Simulation summary

* Ge–Ge oxidation in GeF3–GeH3 (Ge cluster model) by HO2⁻(aq), stepwise oxidation mechanism, 3 additional explicit waters, etchant concentration 1 mol/L: ωB97M-V/SMD//B3LYP-D4 (remark: this method missed its lab check; probably too high, as this functional overestimates saddles with a long O-O bond; ωB97M-V's barriers for Ge and SiGe are far above those from measured etch rates) per-bond log_10(k_TST/L mol⁻¹ s⁻¹) at 25 °C in the dilute limit 8.6